| Compound | Space group | Case | Method | Remark | Result |
|---|---|---|---|---|---|
| Hf3Ta2Se10 | C2/m | - | rVV10 | - | volume 24.4 Å^3/atom |
| Sc3IrGa2Al3 intermetallic | P-62m, no. 189 | (10-10) facet, d_slab = 23.0 Å | r2SCAN | - | WF 3.65 eV |
| TiMo4S8Se2 | - | neutral Vac_S defect (site 2 of 8) in a sheet, 30 atoms per supercell | HISS+SOC | - | calculated occupied-unoccupied gap 0.152 eV |
| SrCaCuGe2Si | Fmmm, no. 69 | neutral Ge_i defect, 24 atoms per supercell | HSE06 | - | electronic DOS in a window of about ±0.4 eV centered on the Fermi energy 0.199 states/eV per atom |
| strontium tetraborate | Pmn21, no. 31 | Ge_B defect (site 2 of 2), 1 out of 16 | r2SCAN-L | doubtful: it includes the strain energy of another functional's geometry | ΔE_sub 5.61 eV |
| YPtCuGa2 intermetallic | P4/nmm, no. 129 | Sc_Y defect, 1 out of 6 | PET-OMAD-S (machine-learned potential) | doubtful: it relaxed to a cell whose proportions differ from the given one's by over 8% | ΔE_sub 0.57 eV |
| Ti3CN2 | P4/nmm | (100) surface, 6.0 Å film | HSE06 | - | WF 3.31 eV |
| Zr3GaO (zirconium gallium oxide) | Cmcm, no. 63 | (100) facet, d_slab = 6.9 Å | LDA | doubtful: it includes the strain energy of another functional's geometry | surface energy γ 2.10 J m⁻² |
| In2Ga5P6As | P1, no. 1 | - | DD-RSH-CAM | - | calculated largest eigenvalue gap in the neighborhood of the Fermi level 1.936 eV; calculated occupied-unoccupied gap 1.936 eV |
| Fe2Pd8Al intermetallic | C2/m, no. 12 | (100) facet, d_slab = 13.2 Å | r2SCAN | - | net spin moment 0.77 μ_B/atom |
| MgAg2Sn intermetallic | P4/mmm, no. 123 | - | PBEsol | - | electronic DOS in a window of about ±0.4 eV centered on the Fermi energy 0.299 states/eV per atom |
| Zr2ZnO (zirconium zinc oxide) | Cmcm, no. 63 | - | PBEsol | - | K0 152 GPa |
| ZrCuGeAs | P4/nmm, no. 129 | - | HSE06 | - | electronic DOS in a window of about ±0.2 eV centered on the Fermi energy 0.115 states/eV per atom |
| BaMg2AuZn intermetallic | I4mm, no. 107 | (100) facet, d_slab = 6.7 Å | HSE06 | doubtful: it includes the strain energy of another functional's geometry | surface energy γ 0.67 J m⁻² |
| NiYb intermetallic | Pnma, no. 62 | (010) facet, d_slab = 5.8 Å | r2SCAN | 4f levels left out | calculated band gap 0.00 eV |
| Na2AgCl3 | I4/mmm | neutral O interstitial, 30-atom cell | HSE06 | - | calculated largest eigenvalue gap in the neighborhood of the Fermi level 3.590 eV; calculated occupied-unoccupied gap 3.590 eV |
| Ba2Hf3O8 (barium hafnium oxide) | C2/m, no. 12 | - | TM | - | electron effective mass m* 0.58 m_0 |
| Ti2Ni2Al intermetallic | P4/mbm, no. 127 | (101) facet, d_slab = 9.6 Å | PBEsol | - | calculated band gap 0.00 eV |
| silicon(II) sulfide | Imma, no. 74 | - | rev-vdW-DF2 | - | calculated band gap 0.24 eV |
| K2TlBr3 (potassium thallium bromide) | Immm, no. 71 | (010) facet, d_slab = 13.1 Å | PET-OMat-S (machine-learned potential) | - | surface energy γ 0.08 J m⁻² |
| alpha-magnesium silver antimonide | - | - | mBEEF | - | electronic DOS in a window of about ±0.4 eV centered on the Fermi energy 0.091 states/eV per atom |
| Sr2Au3Al6 intermetallic | P-62m, no. 189 | (10-10) facet, d_slab = 20.6 Å | PBEsol | - | electronic DOS in a window of about ±0.2 eV centered on the Fermi energy 0.487 states/eV per atom |
| HfGe2 | Cmcm | (110) surface, 11.0 Å film | r2SCAN | doubtful | electronic DOS in a window of about ±0.2 eV centered on the Fermi energy 0.317 states/eV per atom |
| Ti3Ni intermetallic | Pm-3n, no. 223 | - | r2SCAN | - | cell length a 4.917 angstrom |